Calculated properties

With r2SCAN, we obtain for GeSb12O20 [I23, no. 197] an ε_inf of 5.68, a wavenumber of the softest optical phonon of -51 cm-1 and a maximum zone-center phonon frequency with LO-TO splitting of 705 cm-1.
With HSE06, we obtain for indium tungstate (In2W3O12) [Pbcn, no. 60] an ε_inf of 2.67, a minimum optical phonon frequency at q = 0 of 29 cm-1 and a maximum zone-center phonon frequency with LO-TO splitting of 1055 cm-1.
Calculations on CdZn3Se4 [P-43m] with r2SCAN yield an ε_inf of 6.44.
With HSEsol, we obtain for Zn2PN3 [Cmc21] an ε_inf of 4.77, a minimum optical phonon frequency at q = 0 of 136 cm-1 and a maximum zone-center phonon frequency with LO-TO splitting of 1136 cm-1.
With r2SCAN, we obtain for HfGeS3 [Pnma, no. 62] an ε_inf of 7.20.
With r2SCAN, we obtain for ScP3O9 [Cc] an ε_inf of 2.63, a minimum optical phonon frequency at q = 0 of 54 cm-1, a maximum zone-center phonon frequency with LO-TO splitting of 1336 cm-1 and a mean polar phonon frequency of 353 cm-1.
Calculations on ordered MgSnAs0.5P1.5 [C2, no. 5] with r2SCAN yield an ε_inf of 8.49, a minimum optical phonon frequency at q = 0 of 83 cm-1, a maximum zone-center phonon frequency with LO-TO splitting of 380 cm-1 and a max. principal static dielectric constant εs of 11.51.
Calculations on LaBiO3 [R3c] with r2SCAN yield an ε_inf of 5.09, a minimum optical phonon frequency at q = 0 of 85 cm-1, a maximum zone-center phonon frequency with LO-TO splitting of 548 cm-1 and a mean polar phonon frequency of 194 cm-1.